Simulation summary

Task: estimate the HSE06 on r2SCAN geometries result for an O atom (bonded to 1 In and 3 Ga; 3.21 Å from the defect) at an O vacancy holding one H (charge +1; as H on metal; the missing O was bonded to 2 Ga and 1 Zn; nearest metals Ga at 1.8 Å, Zn at 2.0 Å, Ga at 2.8 Å, Zn at 3.2 Å and In at 3.3 Å) in InGaZnO4 with an amorphous structure (remark: such values missed their lab check; a learned potential made the glass).
Answer: quadrupole coupling C_Q of ¹⁷O -3.68 MHz

Task: estimate the HSE06 on r2SCAN geometries result for an O atom (bonded to 1 In, 1 Ga and 1 Zn; to 2 In, 1 Ga and 1 Zn without the defect; 2.31 Å from the defect) at an O vacancy (charge +2; the missing O was bonded to 2 In and 2 Ga; nearest metals Ga at 2.2 Å, In at 2.3 Å, In at 2.5 Å, Ga at 2.8 Å and Zn at 3.3 Å) in non-crystalline In–Ga–Zn oxide with [In]:[Ga]:[Zn] = 4:1:1 (remark: such values missed their lab check; a learned potential made the glass; includes a lasting rearrangement of the glass).
Answer: quadrupole coupling C_Q of ¹⁷O 3.12 MHz

Task: estimate the LAK on r2SCAN geometries result for an O atom (bonded to 2 In and 1 Ga; 3.29 Å from the defect) at interstitial H (charge -1; as a hydroxyl; nearest metals Ga at 2.5 Å, In at 2.6 Å, In at 2.8 Å, In at 2.9 Å and In at 3.0 Å) in amorphous In-Ga mixed oxide with a molar In-to-Ga ratio of 1:1 (remark: such values missed their lab check; a learned potential made the glass; metals trap two of the electrons, and in HSE06 such forms are almost never as stable as charge +1; includes a lasting rearrangement of the glass).
Answer: quadrupole coupling C_Q of ¹⁷O 3.97 MHz

Q: What does LAK on r2SCAN geometries give for an O atom (bonded to 3 In and 1 Zn; 3.08 Å from the defect) at interstitial H (charge -1; as a hydroxyl; nearest metals Ga at 2.3 Å, Zn at 2.5 Å, Ga at 2.6 Å, In at 2.8 Å and In at 2.8 Å) in non-crystalline In–Ga–Zn oxide with [In]:[Ga]:[Zn] = 3:2:1 (remark: such values missed their lab check; a learned potential made the glass; metals trap two of the electrons, and in HSE06 such forms are almost never as stable as charge +1; includes a lasting rearrangement of the glass)?
A: The quadrupole coupling C_Q of ¹⁷O is 2.85 MHz.

Task: estimate the HSE06 on r2SCAN geometries result for an O atom (neighbours Ga at 1.89 Å (which has 4 O), Ga at 2.11 Å (5 O), In at 2.16 Å (5 O), Zn at 2.17 Å (4 O); 1.68 Å from the defect) at an O vacancy (charge +2; the missing O was bonded to 1 In, 1 Ga and 1 Zn; nearest metals Zn at 2.0 Å, Ga at 2.5 Å, In at 2.5 Å, Zn at 3.2 Å and Ga at 3.6 Å) in non-crystalline In–Ga–Zn oxide with [In]:[Ga]:[Zn] = 4:2:3 (remark: such values missed their lab check; a learned potential made the glass).
Answer: quadrupole coupling C_Q of ¹⁷O 2.91 MHz and field-gradient asymmetry η 0.51

Q: What does LAK on r2SCAN geometries give for an O atom (bonded to 3 In; 3.28 Å from the defect) at an O vacancy (charge 0; the missing O was bonded to 2 In, 1 Ga and 1 Zn; nearest metals In at 1.6 Å, In at 2.0 Å, Zn at 2.5 Å, Ga at 2.8 Å and Zn at 3.6 Å) in non-crystalline In–Ga–Zn oxide with [In]:[Ga]:[Zn] = 5:1:3 (remark: such values missed their lab check; a learned potential made the glass)?
A: The quadrupole coupling C_Q of ¹⁷O is 4.21 MHz.

Task: estimate the HSE06 on r2SCAN geometries result for an O atom (bonded to 4 In; 3.61 Å from the defect) at an O vacancy (charge +2; the missing O was bonded to 4 In; nearest metals In at 2.2 Å, In at 2.3 Å, In at 2.3 Å, In at 2.7 Å and In at 3.6 Å) in In2O3 with an amorphous structure (remark: such values missed their lab check; a learned potential made the glass; includes a lasting rearrangement of the glass).
Answer: quadrupole coupling C_Q of ¹⁷O 2.10 MHz

Q: What does HSE06 on r2SCAN geometries give for an O atom (bonded to 1 In and 2 Ga; 2.95 Å from the defect) at an O vacancy holding one H (charge +1; as H on metal; the missing O was bonded to 1 In, 1 Ga and 1 Zn; nearest metals Ga at 1.7 Å, Zn at 2.1 Å, In at 2.1 Å, In at 3.6 Å and In at 3.8 Å) in non-crystalline In–Ga–Zn oxide with [In]:[Ga]:[Zn] = 2:1:1 (remark: such values missed their lab check; a learned potential made the glass)?
A: The quadrupole coupling C_Q of ¹⁷O is 4.99 MHz.

Task: estimate the r²SCAN result for an O atom (bonded to 2 In, 1 Ga and 1 Zn; 3.06 Å from the defect) at an O vacancy (charge +2; the missing O was bonded to 2 In and 2 Zn; nearest metals Zn at 1.9 Å, In at 2.2 Å, In at 2.3 Å, Zn at 2.5 Å and In at 3.6 Å) in non-crystalline In–Ga–Zn oxide with [In]:[Ga]:[Zn] = 3:1:2 (remark: such values missed their lab check; a learned potential made the glass; the sign means little, as η is near 1).
Answer: quadrupole coupling C_Q of ¹⁷O 3.50 MHz and field-gradient asymmetry η 0.91

Q: What does r2SCAN with semicore states give for an O atom (bonded to 1 In, 1 Ga and 2 Zn at 1.85 to 2.35 Å) in non-crystalline In–Ga–Zn oxide with [In]:[Ga]:[Zn] = 1:3:6 (defect-free quenched configuration #1) (remark: such values missed their lab check; a learned potential made the glass)?
A: The quadrupole coupling C_Q of ¹⁷O is -2.78 MHz.

Q: What does r2SCAN with semicore states give for an O atom (bonded to 1 In and 3 Zn at 1.95 to 2.10 Å) in non-crystalline In–Ga–Zn oxide with [In]:[Ga]:[Zn] = 1:3:2 (defect-free quenched configuration #1) (remark: such values missed their lab check; a learned potential made the glass)?
A: The quadrupole coupling C_Q of ¹⁷O is 3.14 MHz.

Q: What does HSE06 on r2SCAN geometries give for an O atom (bonded to 4 In; 2.78 Å from the defect) at an O vacancy holding one H (charge +1; as H on metal; the missing O was bonded to 4 In; nearest metals In at 2.1 Å, In at 2.2 Å, In at 2.3 Å, In at 2.6 Å and In at 3.5 Å) in non-crystalline In–Ga–Zn oxide with [In]:[Ga]:[Zn] = 10:1:1 (remark: such values missed their lab check; a learned potential made the glass)?
A: The quadrupole coupling C_Q of ¹⁷O is 1.98 MHz.

Task: estimate the r²SCAN result for an O atom (bonded to 2 In and 1 Ga at 1.87 to 2.15 Å) in amorphous In-Ga oxide (In:Ga = 3:1) (defect-free, quenched sample 3) (remark: such values missed their lab check; a learned potential made the glass).
Answer: quadrupole coupling C_Q of ¹⁷O 5.57 MHz and field-gradient asymmetry η 0.24

Task: estimate the HSE06 on r2SCAN geometries result for an O atom (bonded to 3 Ga; 2.04 Å from the defect) at interstitial H (charge -1; as a hydroxyl; nearest metals Ga at 2.5 Å, Ga at 2.5 Å, Ga at 2.6 Å, Ga at 2.7 Å and Ga at 2.7 Å) in Ga2O3 with an amorphous structure (remark: such values missed their lab check; a learned potential made the glass; metals trap two of the electrons, and in HSE06 such forms are almost never as stable as charge +1; includes a lasting rearrangement of the glass).
Answer: quadrupole coupling C_Q of ¹⁷O 5.60 MHz

Q: What does HSE06 on r2SCAN geometries give for an O atom (bonded to 1 In and 2 Ga; 3.11 Å from the defect) at an O vacancy holding one H (charge +1; as H on metal; the missing O was bonded to 1 In and 2 Ga; nearest metals Ga at 1.9 Å, Ga at 2.0 Å, In at 2.3 Å, In at 3.3 Å and Ga at 3.5 Å) in amorphous In-Ga mixed oxide with a molar In-to-Ga ratio of 1:2 (remark: such values missed their lab check; a learned potential made the glass)?
A: The quadrupole coupling C_Q of ¹⁷O is 6.30 MHz.

Q: What does LAK on r2SCAN geometries give for an O atom (bonded to 2 Ga; to 1 In and 2 Ga without the defect; 2.71 Å from the defect) at an O vacancy holding one H (charge -1; as H on metal; the missing O was bonded to 1 In, 1 Ga and 2 Zn; nearest metals Zn at 2.0 Å, Ga at 2.0 Å, In at 2.1 Å, Zn at 2.3 Å and Zn at 3.4 Å) in amorphous In-Ga-Zn oxide (In:Ga:Zn = 1:1:2) (remark: such values missed their lab check; a learned potential made the glass; it may ionize in a larger cell; metals trap two of the electrons, and in HSE06 such forms are almost never as stable as charge +1)?
A: The quadrupole coupling C_Q of ¹⁷O is -4.41 MHz.

Task: estimate the LAK on r2SCAN geometries result for an O atom (bonded to 1 Ga and 3 Zn; 3.49 Å from the defect) at interstitial H (charge -1; as a hydroxyl; nearest metals Ga at 2.5 Å, Ga at 2.6 Å, Ga at 2.6 Å, Ga at 2.6 Å and In at 2.6 Å) in non-crystalline In–Ga–Zn oxide with [In]:[Ga]:[Zn] = 1:2:1 (remark: such values missed their lab check; a learned potential made the glass; metals trap two of the electrons, and in HSE06 such forms are almost never as stable as charge +1).
Answer: quadrupole coupling C_Q of ¹⁷O 2.03 MHz

Task: estimate the LAK on r2SCAN geometries result for an O atom (bonded to 2 In and 2 Zn at 1.95 to 2.28 Å) in amorphous In-Zn mixed oxide with a molar In-to-Zn ratio of 1:1 (defect-free quenched configuration #4) (remark: such values missed their lab check; a learned potential made the glass; the sign means little, as η is near 1).
Answer: quadrupole coupling C_Q of ¹⁷O -1.78 MHz

Q: What does r²SCAN give for an O atom (bonded to 3 Ga; 3.16 Å from the defect) at an O vacancy holding two H (charge +2; as one H on metal and a hydroxyl; the missing O was bonded to 3 Ga; nearest metals Ga at 1.6 Å, Ga at 2.0 Å, Ga at 2.7 Å, Ga at 3.4 Å and Ga at 3.4 Å) in amorphous Ga-Zn oxide (Ga:Zn = 2:1) (remark: such values missed their lab check; a learned potential made the glass; includes a lasting rearrangement of the glass)?
A: The quadrupole coupling C_Q of ¹⁷O is 5.41 MHz and the field-gradient asymmetry η is 0.41.

Q: What does r²SCAN give for an O atom (bonded to 2 In and 1 Zn; 3.11 Å from the defect) at interstitial H (charge -1; as H on metal; nearest metals In at 1.9 Å, In at 2.0 Å, In at 2.7 Å, Zn at 2.9 Å and In at 3.2 Å) in non-crystalline In–Ga–Zn oxide with [In]:[Ga]:[Zn] = 3:1:1 (remark: such values missed their lab check; a learned potential made the glass; usually not the lowest form at this charge; includes a lasting rearrangement of the glass)?
A: The quadrupole coupling C_Q of ¹⁷O is 5.08 MHz and the field-gradient asymmetry η is 0.85.

Q: What does r²SCAN give for an O atom (bonded to 1 Ga and 3 Zn; 2.84 Å from the defect) at an O vacancy (charge +2; the missing O was bonded to 2 In and 1 Zn; nearest metals In at 2.3 Å, In at 2.4 Å, Zn at 2.8 Å, In at 2.8 Å and In at 3.1 Å) in non-crystalline In–Ga–Zn oxide with [In]:[Ga]:[Zn] = 2:1:2 (remark: such values missed their lab check; a learned potential made the glass)?
A: The quadrupole coupling C_Q of ¹⁷O is -2.77 MHz and the field-gradient asymmetry η is 0.86.

Task: estimate the LAK on r2SCAN geometries result for an O atom (bonded to 3 Zn; to 4 Zn without the defect; 1.62 Å from the defect) at an O vacancy holding two H (charge +2; as one H on metal and a hydroxyl; the missing O was bonded to 1 In and 3 Zn; nearest metals Zn at 1.9 Å, Zn at 1.9 Å, In at 2.4 Å, Zn at 2.5 Å and Zn at 3.0 Å) in amorphous In-Zn oxide (In:Zn = 1:3) (remark: such values missed their lab check; a learned potential made the glass; the sign means little, as η is near 1).
Answer: quadrupole coupling C_Q of ¹⁷O -3.29 MHz

Task: estimate the LAK on r2SCAN geometries result for an O atom (bonded to 3 In and 1 Zn; 2.72 Å from the defect) at an O vacancy holding two H (charge 0; as two H on metals; the missing O was bonded to 1 In and 3 Zn; nearest metals Zn at 1.9 Å, Zn at 1.9 Å, In at 2.1 Å, Zn at 2.2 Å and In at 3.6 Å) in non-crystalline In–Ga–Zn oxide with [In]:[Ga]:[Zn] = 5:1:6 (remark: such values missed their lab check; a learned potential made the glass).
Answer: quadrupole coupling C_Q of ¹⁷O -1.39 MHz

Task: estimate the HSE06 on r2SCAN geometries result for an O atom (neighbours Ga at 1.89 Å (which has 5 O), Ga at 1.89 Å (4 O), Ga at 2.00 Å (4 O); 3.71 Å from the defect) at an O vacancy holding two H (charge 0; as two H on metals; the missing O was bonded to 2 Ga and 1 Zn; nearest metals Ga at 1.8 Å, Zn at 1.9 Å, Ga at 2.2 Å, Zn at 3.2 Å and Ga at 3.2 Å) in amorphous Ga-Zn mixed oxide with a molar Ga-to-Zn ratio of 1:1 (remark: such values missed their lab check; a learned potential made the glass).
Answer: quadrupole coupling C_Q of ¹⁷O 5.13 MHz and field-gradient asymmetry η 0.32

Task: estimate the HSE06 on r2SCAN geometries result for an O atom (bonded to 1 In and 3 Zn; 3.60 Å from the defect) at an O vacancy holding one H (charge -1; as H on metal; the missing O was bonded to 1 In and 3 Zn; nearest metals Zn at 1.8 Å, Zn at 2.2 Å, In at 2.3 Å, Zn at 2.5 Å and Zn at 3.1 Å) in amorphous In-Zn mixed oxide with a molar In-to-Zn ratio of 1:5 (remark: such values missed their lab check; a learned potential made the glass; it may ionize in a larger cell; metals trap two of the electrons, and in HSE06 such forms are almost never as stable as charge +1).
Answer: quadrupole coupling C_Q of ¹⁷O -2.70 MHz

Q: What does HSE06 on r2SCAN geometries give for an O atom (bonded to 3 In and 2 Zn; to 2 In and 2 Zn without the defect; 3.06 Å from the defect) at an O vacancy (charge 0; the missing O was bonded to 2 In and 3 Zn; nearest metals Zn at 2.0 Å, In at 2.0 Å, Zn at 2.1 Å, In at 2.2 Å and Zn at 2.5 Å) in amorphous In-Zn mixed oxide with a molar In-to-Zn ratio of 1:2 (remark: such values missed their lab check; a learned potential made the glass; it may ionize in a larger cell)?
A: The quadrupole coupling C_Q of ¹⁷O is 2.37 MHz.

Task: estimate the HSE06 on r2SCAN geometries result for an O atom (bonded to 2 In and 2 Zn; 3.92 Å from the defect) at an O vacancy (charge 0; the missing O was bonded to 2 In and 2 Zn; nearest metals In at 1.7 Å, Zn at 2.2 Å, In at 2.4 Å, Zn at 2.6 Å and Zn at 3.3 Å) in amorphous In-Zn mixed oxide with a molar In-to-Zn ratio of 2:1 (remark: such values missed their lab check; a learned potential made the glass).
Answer: quadrupole coupling C_Q of ¹⁷O 2.13 MHz

Q: What does r²SCAN give for an O atom (bonded to 3 In and 1 Zn at 2.10 to 2.46 Å) in amorphous In-Zn mixed oxide with a molar In-to-Zn ratio of 5:1 (defect-free quenched configuration #2) (remark: such values missed their lab check; a learned potential made the glass)?
A: The quadrupole coupling C_Q of ¹⁷O is 2.42 MHz and the field-gradient asymmetry η is 0.36.

Task: estimate the HSE06 on r2SCAN geometries result for an O atom (bonded to 2 Ga and 1 Zn at 1.80 to 1.92 Å) in non-crystalline In–Ga–Zn oxide with [In]:[Ga]:[Zn] = 2:2:1 (defect-free quenched configuration #7) (remark: such values missed their lab check; a learned potential made the glass).
Answer: quadrupole coupling C_Q of ¹⁷O 5.08 MHz

Task: estimate the r²SCAN result for an O atom (bonded to 3 In and 1 Zn; 3.97 Å from the defect) at interstitial H (charge -1; as a hydroxyl; nearest metals Ga at 2.4 Å, Zn at 2.5 Å, Zn at 2.5 Å, In at 2.5 Å and Zn at 2.6 Å) in non-crystalline In–Ga–Zn oxide with [In]:[Ga]:[Zn] = 2:1:3 (remark: such values missed their lab check; a learned potential made the glass; it may ionize in a larger cell; metals trap two of the electrons, and in HSE06 such forms are almost never as stable as charge +1; includes a lasting rearrangement of the glass).
Answer: quadrupole coupling C_Q of ¹⁷O 1.93 MHz and field-gradient asymmetry η 0.61

Q: What does r²SCAN give for an O atom (bonded to 2 Ga and 1 Zn; 3.57 Å from the defect) at an O vacancy holding two H (charge 0; as two H on metals; the missing O was bonded to 2 Ga and 2 Zn; nearest metals Zn at 1.8 Å, Ga at 2.0 Å, Ga at 2.1 Å, Zn at 2.3 Å and Ga at 3.3 Å) in amorphous Ga-Zn mixed oxide with a molar Ga-to-Zn ratio of 5:1 (remark: such values missed their lab check; a learned potential made the glass)?
A: The quadrupole coupling C_Q of ¹⁷O is 5.16 MHz and the field-gradient asymmetry η is 0.19.